Calculated properties

r²SCAN predicts that Ga₇Pt₃ in Im3̄m (r2SCAN-relaxed structure) has a Fermi velocity averaged over the Fermi surface of 8.91 ×10⁵ m/s.

LAK gives ZrBeSi in P63/mmc (r2SCAN structure) a Fermi velocity averaged over the Fermi surface of 6.02 ×10⁵ m/s.

r2SCAN+SOC predicts that SrZn₅ in Pnma (crystal structure from r²SCAN, cell edges b, c, a in order of increasing length) has a Fermi velocity averaged over the Fermi surface of 5.70 ×10⁵ m/s.

HSE predicts that CaCd2 in Imma (r2SCAN structure, axes a < b < c) has a Fermi velocity averaged over the Fermi surface of 8.20 ×10⁵ m/s.

LAK predicts that Al₅Mo in P6₃22 (r2SCAN-relaxed structure) has a Fermi velocity averaged over the Fermi surface of 7.61 ×10⁵ m/s.

r2SCAN+SOC predicts that Ge₂LaRu₂ in I4/mmm (r2SCAN-relaxed structure) has a Fermi velocity averaged over the Fermi surface of 5.67 ×10⁵ m/s.

r2SCAN+SOC predicts that CaPd₂Si₂ in I4/mmm (r2SCAN-relaxed structure) has a Fermi velocity averaged over the Fermi surface of 6.40 ×10⁵ m/s.

HSE gives filled skutterudite Fe₄LaP₁₂ (r2SCAN-relaxed structure) a Fermi velocity averaged over the Fermi surface of 2.57 ×10⁵ m/s.

HSE gives Al₂Pd₅Y in I4/mmm (r2SCAN-relaxed structure) a Fermi velocity averaged over the Fermi surface of 8.26 ×10⁵ m/s.

GGA-PBEsol gives Y3InC in Pm-3m (r2SCAN structure) (remark: its Fermi surface is small, so slight doping could change this greatly) a Fermi velocity averaged over the Fermi surface of 2.03 ×10⁵ m/s.

r²SCAN gives Al₂C₃Ti₅ MAX phase (r2SCAN-relaxed structure) a Fermi velocity averaged over the Fermi surface of 4.64 ×10⁵ m/s.

r²SCAN predicts that GaHfPd in P6̄2c (r2SCAN-relaxed structure) has a Fermi velocity averaged over the Fermi surface of 2.74 ×10⁵ m/s.